Calculated properties

Q: What does rev-vdW-DF2//r²SCAN+rVV10 give for the reaction O-H* + In(acac)3 → O-In(acac)2* + Hacac (first ligand exchange) on OH-covered wurtzite ZnO(0001) with 5.6 bridging OH groups per nm² (surface supercell of 1.08 nm²) (remark: not checked against measurements; a bond of the adsorbed molecule has already changed; the polar slab has an unscreened field)?
A: The pre-reaction adsorption energy, negative when bound is -2.19 eV.

Task: estimate the HSE06-D3(BJ)//r²SCAN+rVV10 result for the reaction GaCl3(g) + H* → GaCl2* + HCl(g) (exchange with a surface group; the molecule's Cl atom bonds to the surface group's H atom, and the rest of the molecule stays on the surface) at a surface N adatom on H-covered AlN(0001) surface with (2×2) periodicity and N adatoms (surface supercell of 1.00 nm²) (remark: not checked against measurements).
Answer: pre-reaction adsorption energy, negative when bound -2.03 eV and energy change on going from the separated reactants to the separated products 0.02 eV

Task: estimate the r²SCAN+rVV10 result for the ligand transfer F* + BBr3 → Br* + BFBr2, which hands Br to a top La atom (originally bonded to 9 F) on (0001) surface of LaF₃ (cell area 1.33 nm²) (remark: not checked against measurements).
Answer: binding energy of the reactant on the surface before reaction (negative if bound) -1.45 eV, energy change of reaction, separated reactants to products after desorption -0.92 eV, final-state energy before desorption, relative to the separated reactants -2.20 eV and desorption energy of the volatile product 1.28 eV

Q: What does r²SCAN+rVV10 give for the etch step (*Si)2(*SiH)SiH + H2O2(g) → (*Si)2SiH(OH) + *SiH(OH) (H2O2 breaking the Si-Si dimer bond; biaxially strained by -2%) on H-Si(100) surface (2×1, 1 H on each dimer atom) (in-plane cell area of 1.14 nm²) (remark: not checked against measurements)?
A: The initial-state adsorption energy Ead (negative for binding) is -0.26 eV and the ΔE_rxn from isolated reactants to product is -5.24 eV.

Task: estimate the rev-vdW-DF2//r²SCAN+rVV10 result for the reaction O-H* + SiMe2Cl2 → O-SiMe2Cl* + HCl (first ligand exchange) on amorphous SiO2 with 4.1 OH per nm² (1.45 nm² cell) (remark: not checked against measurements; one patch of a glass that a learned potential made).
Answer: reactant Ead (negative for exothermic adsorption) -0.79 eV, final-state energy with the by-product desorbed, referenced to the isolated reactants -0.31 eV, E(separated products) − E(separated reactants) at the best site found -0.57 eV, reaction energy ΔE from non-interacting reactants to adsorbed products, desorption not included -0.60 eV and E_des of the gas-phase product 0.30 eV

Q: What does r²SCAN+rVV10 give for the reaction O-SiH(NMe2)2* + H2O → O-SiH(NMe2)(OH)* + HNMe2 (co-reactant's ligand exchange; following O-H* + SiH(NMe2)3 → O-SiH(NMe2)2* + HNMe2; the grafted Si is bonded to one O of the surface) on hydroxylated α-Al₂O₃(0001) slab carrying 15.3 bridging OH groups per square nanometre (simulation cell of area 1.37 nm²) (remark: not checked against measurements)?
A: The reactant Ead (negative for exothermic adsorption) is -0.70 eV, the final-state energy with the by-product desorbed, referenced to the isolated reactants is -0.71 eV, the reaction energy ΔE from non-interacting reactants to adsorbed products, desorption not included is -1.37 eV and the E_des of the gas-phase product is 0.66 eV.

Task: estimate the rev-vdW-DF2//r²SCAN+rVV10 result for the reaction NH3(g) + Cl* → NH2* + HCl(g) (exchange with a surface group; the molecule's H atom bonds to the surface group's Cl atom, and the rest of the molecule stays on the surface) at a surface Ga atom on otherwise clean GaN(112̄0) (with H bonded to a neighboring N, cell area 1.14 nm²) (remark: not checked against measurements).
Answer: reactant Ead (negative for exothermic adsorption) -1.82 eV and final-state energy with the by-product desorbed, referenced to the isolated reactants 0.84 eV

Q: What does RPBE//r²SCAN+rVV10 give for the reaction N-H* + AlCl3 → N-AlCl2* + HCl (first ligand exchange) on TiN(111), with a full layer of NH in the places of the next N (0.93 nm² cell) (remark: not checked against measurements)?
A: The pre-reaction adsorption energy, negative when bound is -0.80 eV, the energy change on going from the separated reactants to the separated products is -0.14 eV, the product-complex energy relative to the separated reactants (products adsorbed, not yet desorbed) is -0.24 eV and the desorption energy of the gas-phase product is 0.10 eV.

Task: estimate the RPBE//r²SCAN+rVV10 result for the reaction N-H* + Co(iPr-amd)2 → N-Co(iPr-amd)* + HiPr-amd (first ligand exchange; iPr-amd = N,N'-diisopropylacetamidinato) on (0001) surface of β-Si₃N₄ covered by 6.0 NH₂ and 6.0 NH per nm² (surface supercell of 1.50 nm²) (remark: not checked against measurements; a structure isn't fully relaxed).
Answer: pre-reaction adsorption energy, negative when bound 0.57 eV, energy change on going from the separated reactants to the separated products 1.21 eV, energy of the separated products relative to the separated reactants, at the best site found 1.23 eV and product-complex energy relative to the separated reactants (products adsorbed, not yet desorbed) 2.43 eV

Q: What does ωB97M-V//r²SCAN+rVV10 with a CCSD(T) cluster correction give for the reaction O-H* + AlMe2(OiPr) → O-AlMe(OiPr)* + CH4 (first ligand exchange) on mixed OH- and H-terminated Ge(100)-(2×1), one of each on every dimer, OH all on one side of the dimer row (surface supercell of 1.28 nm²) (remark: not checked against measurements)?
A: The pre-reaction adsorption energy, negative when bound is -1.96 eV, the energy change on going from the separated reactants to the separated products is -2.11 eV, the product-complex energy relative to the separated reactants (products adsorbed, not yet desorbed) is -2.30 eV and the desorption energy of the gas-phase product is 0.18 eV.

Q: What does ωB97M-V//r²SCAN+rVV10 give for the etch step PF3(g) → F (on 1 Ga) + PF2 (on 1 P) (PF3 breaking its P-F bond) on bare GaP(110) (1.25 nm² cell) (remark: not checked against measurements)?
A: The binding energy of the reactant on the surface before reaction (negative if bound) is -0.45 eV and the reaction energy referenced to the separated reactants is -0.22 eV.

Task: estimate the r²SCAN+rVV10 result for the reaction SiH4 → SiH3* + H* (dissociative adsorption) on clean (111) surface of Au (surface supercell of 1.16 nm²) (remark: not checked against measurements).
Answer: pre-reaction adsorption energy, negative when bound -0.33 eV, energy of reaction, from isolated reactants to product -0.37 eV and E_rxn at the most stable site found (product vs. separated reactants) -0.45 eV

Task: estimate the HSE06-D3(BJ)//r²SCAN+rVV10 result for the reaction Al(CH3)3(g) → Al(CH3)2* + CH3* (dissociative adsorption; Al(CH3)2 goes to the N rest atom and CH3 to the In adatom) at an adatom and the nearest rest atom (bare In and bare N) on bare InN(0001̄)-2×2 surface with In adatoms (surface supercell of 1.30 nm²) (remark: not checked against measurements).
Answer: pre-reaction adsorption energy, negative when bound -3.29 eV and energy of reaction, from isolated reactants to product -4.04 eV

Q: What does HSE06-D3(BJ)//r²SCAN+rVV10 give for the ligand transfer F* + CCl4 → Cl* + CFCl3, which hands Cl to a top Hf atom (originally bonded to 6 F) on amorphous HfF₄ (cell area 1.39 nm²) (remark: not checked against measurements; one site of one small amorphous model)?
A: The binding energy of the reactant on the surface before reaction (negative if bound) is -0.45 eV, the energy change of reaction, separated reactants to products after desorption is -0.08 eV, the final-state energy before desorption, relative to the separated reactants is -0.22 eV and the desorption energy of the volatile product is 0.14 eV.

Task: estimate the RPBE//r²SCAN+rVV10 result for the reaction OH* + AcOH → OAc* + H2O (surface group's replacement) on OH-terminated β-Ga₂O₃(010) with 5.8 terminal OH/nm² plus 5.8 bridging OH/nm² (surface supercell of 1.37 nm²) (remark: not checked against measurements).
Answer: pre-reaction adsorption energy, negative when bound -0.26 eV, energy change on going from the separated reactants to the separated products -0.25 eV, product-complex energy relative to the separated reactants (products adsorbed, not yet desorbed) -0.23 eV and desorption energy of the gas-phase product -0.02 eV

Task: estimate the r²SCAN+rVV10 result for the etch step (*NH)2(*O)SiF + HF(g) → (*NH)2SiF2 + *OH (HF breaking the Si-O back bond, with a neighbouring group of the surface as the proton's relay) on amorphous Si2N2O with 1.7 NH2, 3.4 OH and 3.4 NH per nm² (at the Si that starts bonded to F at 1.59, O at 1.64, N at 1.69 and N at 1.71 Å, whose 1.64 Å bond breaks, 1.18 nm² cell) (remark: not checked against measurements; one patch of a glass that a learned potential made; one site of one small amorphous model; the surface is metastable, as it has a lower form).
Answer: initial-state adsorption energy Ead (negative for binding) -0.99 eV and reaction energy E_rxn of product formation at the best site located, referenced to infinitely separated reactants -0.85 eV

Q: What does r²SCAN+rVV10 give for the reaction H2(g) + CH3* → H* + CH4(g) (exchange with a surface group; the molecule's H atom bonds to the surface group's C atom, and the rest of the molecule stays on the surface) at a surface Ga atom on otherwise clean GaSb(110) surface (neighbouring Sb site occupied by H, cell area 1.58 nm²) (remark: not checked against measurements)?
A: The pre-reaction adsorption energy, negative when bound is -0.08 eV, the energy change on going from the separated reactants to the separated products is -0.08 eV, the energy of the separated products relative to the separated reactants, at the best site found is -0.34 eV, the product-complex energy relative to the separated reactants (products adsorbed, not yet desorbed) is -0.28 eV and the desorption energy of the gas-phase product is 0.20 eV.

Task: estimate the RPBE//r²SCAN+rVV10 result for the reaction O-Si(OEt)3* + H2O → O-Si(OH)(OEt)2* + EtOH (co-reactant's ligand exchange; following O-H* + Si(OEt)4 → O-Si(OEt)3* + EtOH; the grafted Si is bonded to two O of the surface) on hydroxylated monoclinic HfO₂(1̄11) with 2.3 terminal and 2.3 bridging OH/nm² (surface supercell of 1.31 nm²) (remark: not checked against measurements).
Answer: pre-reaction adsorption energy, negative when bound -0.62 eV and energy of the separated products relative to the separated reactants, at the best site found -0.23 eV

Task: estimate the RPBE//r²SCAN+rVV10 result for the etch step HF(g) → F (on 1 In) + H (on 1 P) (HF splitting its H-F bond, starting over In and P) on bare InP(110) (1.47 nm² cell) (remark: not checked against measurements).
Answer: initial-state adsorption energy Ead (negative for binding) -0.32 eV, ΔE_rxn from isolated reactants to product -0.42 eV and E_product,min − E_reactants for the same dissociation, product bonding not necessarily as written -0.58 eV

Q: What does HSE06-D3(BJ)//r²SCAN+rVV10 give for the reaction AsH3(g) → AsH2* + H* (dissociative adsorption; AsH2 goes to the Ga atom and H to the As atom) at two bonded surface atoms (bare Ga and bare As) on clean GaAs(111)A-2×2 (1.66 nm² cell) (remark: not checked against measurements)?
A: The pre-reaction adsorption energy, negative when bound is -0.55 eV and the energy of reaction, from isolated reactants to product is -0.63 eV.

Q: What does r²SCAN+rVV10 give for the reaction O-SnI3* + H2O → O-SnI2(OH)* + HI (co-reactant's ligand exchange; following O-H* + SnI4 → O-SnI3* + HI; the grafted Sn is bonded to one O and one OH of the surface) on hydroxylated In₂O₃ (bixbyite) (111), 3.4 bridging OH/nm^2 (surface supercell of 1.78 nm²) (remark: not checked against measurements)?
A: The pre-reaction adsorption energy, negative when bound is -1.11 eV, the energy change on going from the separated reactants to the separated products is 0.75 eV, the product-complex energy relative to the separated reactants (products adsorbed, not yet desorbed) is 0.27 eV and the desorption energy of the gas-phase product is 0.48 eV.

Q: What does HSE06-D3(BJ)//r²SCAN+rVV10 give for the reaction O-TiCl3* + H2O → O-TiCl2(OH)* + HCl (co-reactant's ligand exchange; following O-H* + TiCl4 → O-TiCl3* + HCl; the grafted Ti is bonded to two O and one OH of the surface) on hydroxylated m-ZrO₂(001) with 7.5 bridging OH per nm² (simulation cell of area 1.07 nm²) (remark: not checked against measurements)?
A: The reactant Ead (negative for exothermic adsorption) is -1.21 eV, the final-state energy with the by-product desorbed, referenced to the isolated reactants is 0.47 eV, the E(separated products) − E(separated reactants) at the best site found is 0.02 eV, the reaction energy ΔE from non-interacting reactants to adsorbed products, desorption not included is -0.19 eV and the E_des of the gas-phase product is 0.66 eV.

Q: What does HSE06-D3(BJ)//r²SCAN+rVV10 give for the reaction Ge2H6(g) → GeH3* + GeH3* (dissociative adsorption; GeH3 goes to the Ge atom and GeH3 to the P atom) at the two atoms of one dimer (bare Ge and bare P) on H/Ge(001)-(2×1), H-covered everywhere but the reaction site (surface supercell of 2.56 nm²) (remark: not checked against measurements)?
A: The pre-reaction adsorption energy, negative when bound is -0.52 eV and the energy of reaction, from isolated reactants to product is -0.84 eV.

Q: What does RPBE//r²SCAN+rVV10 give for the reaction PH2C(CH3)3(g) → PHC(CH3)3* + H* (dissociative adsorption; PHC(CH3)3 goes to the In atom and H to the As atom) at a threefold atom at the trench's edge and the dimer atom that it bears (bare In and bare As) on clean InAs(001) beta2(2x4) (surface supercell of 2.96 nm²) (remark: not checked against measurements)?
A: The pre-reaction adsorption energy, negative when bound is -0.19 eV and the energy of reaction, from isolated reactants to product is 0.36 eV.